First-principles data

We ran r2SCAN on Cr2FeAl in F-43m, No. 216 and found that its energy above the convex hull is 177 meV per atom, its cohesive energy of the solid is 3.79 eV/atom and its volumetric mass density is 6.16 g/cm3.
We ran r2SCAN on BaSrCa2Au in P4/mmm, No. 123 and found that its spectral width of the hyperbolic regime is 0.00 eV and its average interband ε₂ between 800 and 2500 nm is 23.
When C18H30O2 in P-1 is calculated with r²SCAN+rVV10, the energy above the convex hull is 109 meV per atom, the cohesive energy of the solid is 4.48 eV/atom and the volumetric mass density is 1.19 g/cm3.
We ran r2SCAN on Pt3Ga2Sb in Cmcm, No. 63 and found that its R(450 nm) is 53 %, its R(550 nm) is 53 %, its R(633 nm) is 57 % and its R(650 nm) is 58 %.
We ran r2SCAN on La2Ag3Au2 in C2/m, No. 12 and found that its real dielectric function ε1(633 nm) is -4.5 and its imaginary part of the dielectric function at 633 nm is 14.
We ran r2SCAN on Na2TiGeS5 in Cmc21, No. 36 and found that its dNN(Ge–S) is 2.13 angstrom, its dNN(Ti–S) is 2.18 angstrom and its dNN(Na–S) is 2.83 angstrom.
We ran HSE06 on Ba2MnSi2O7Cl in P4bm and found that its highest Mn on-site moment magnitude within atom-centered spheres is 3.28 μ_B.
We ran r2SCAN on CaBiVO5 in P-1 and found that its average partial charge on calcium by Bader partitioning is 1.65 e, its average partial charge on bismuth by Bader partitioning is 1.96 e, its average partial charge on vanadium by Bader partitioning is 2.25 e and its average partial charge on oxygen by Bader partitioning is -1.17 e.
We ran r²SCAN+U on brownmillerite-type La2Co2O5 and found that its band gap pressure coefficient is -62.7 meV/GPa, its calculated slope of Eg versus the natural logarithm of volume is 7.10 eV, its calculated slope of the minimum direct gap vs. ln(V/V0) is 7.10 eV, its logarithmic derivative of the magnetic moment with respect to volume is 0.16 and its B is 113 GPa.
We ran r2SCAN on ilmenite potassium metaantimonate and found that its mean K Bader volume is 18.8 Å3, its mean Sb Bader volume is 9.4 Å3 and its mean O Bader volume is 16.0 Å3.
When YbPd2Ge2 in I4/mmm, No. 139 is calculated with r2SCAN, the 5d-projected local density of states at the Fermi level per eV per ytterbium atom is 0.60, the 4f-projected local density of states at the Fermi level per eV per ytterbium atom is 1.37, the 4d-projected local density of states at the Fermi level per eV per palladium atom is 0.42, the 4s-projected local density of states at the Fermi level per eV per germanium atom is 0.046 and the 4p-projected local density of states at the Fermi level per eV per germanium atom is 0.52.
We ran r²SCAN+U on Ti2V2O7 in P1, No. 1 and found that its saturation magnetization is 0.35 T.
When BaPdIrO6 in P312, No. 149 is calculated with r2SCAN, the dNN(Ir–O) is 1.93 angstrom, the dNN(Pd–O) is 2.00 angstrom and the dNN(Ba–O) is 2.66 angstrom.
We ran r²SCAN+rVV10 on Sr2GeSe4 in Ama2 and found that its main component Vzz of the EFG tensor at Ge is 1.37 ×10²¹ V/m², its EFG asymmetry parameter η at the Ge site is 0.63, its Ge quadrupolar coupling constant CQ (absolute value) is 6.51 MHz and its Ge NQR frequency ν_NQR (highest line) is 1.05 MHz.
We ran r²SCAN+rVV10 on C26H26Cd2N4O10 in P-1, No. 2 and found that its B is 13.9 GPa.
When Hf2FeAl in P4/mmm is calculated with r2SCAN, the D(EF) is 0.49 per eV per atom.
We ran r2SCAN on TaCoNiZn in F-43m, No. 216 and found that its saturation magnetization is 0.45 T and its DOS spin polarization at EF is 65 %.
We ran r2SCAN on Tl3NpBr2F6 in P-3m1 and found that its total magnetic moment per atom is 0.17 μB/atom.
We ran r²SCAN+U+rVV10 on Fe(OH)Br in C2/m and found that its in-plane conduction-band effective mass is 5.6 m_e, its density of states effective mass for electrons is 8.1 m_e, its effective DOS Nc (T = 300 K) is 5.8e+20 cm^-3, its energy separation to the next conduction band of the same spin is 0.00 eV, its hole effective mass mp* is 15 m_e and its effective mass of holes within the layers is 17 m_e.
When Li3LaCe2S6 in C2/m, No. 12 is calculated with r2SCAN, the saturation magnetization is 0.085 T.
We ran r2SCAN on CsAlPH in P63mc, No. 186 and found that its mean Cs Bader volume is 35.1 Å3, its mean Al Bader volume is 6.9 Å3, its mean P Bader volume is 38.8 Å3 and its mean H Bader volume is 13.1 Å3.
When NaLaTc2O8 in I-4 is calculated with r2SCAN, the oxygen 2p occupation number per atom is 4.7 and the occupied O 2p band center relative to the valence band maximum is -4.72 eV.
We ran r2SCAN on Cs3Pb4F12 in Im-3m, No. 229 and found that its volume is 22.5 Å³/atom.
When 119Sn Mössbauer spectroscopy of TbNiSn in Pnma, No. 62 is calculated with r2SCAN, the isomeric shift of Sn referred to CaSnO3 or SnO2 is 1.66 mm/s, the Sn Mössbauer ΔEQ is -0.81 mm/s, the main component Vzz of the EFG tensor at Sn is 9.70 ×10²¹ V/m² and the EFG asymmetry parameter η at the Sn site is 0.09.